r2SCAN + T-matrix and Boltzmann transport gives a Li atom occupying a Si lattice site (LiSi) in 3C-SiC (neutral charge state, spin magnetic moment 3 μ<sub>B</sub>) (remark: this method missed its lab check; leaves out scattering by the defect's spin or reorientation; may not be converged in the phonon mesh; the change in the bonds probably reaches beyond the atoms calculated; rough, as it's largely extrapolated to long waves) a lattice thermal conductivity at 300 K (1e21 defects/cm³) of 91.9 W/(m K).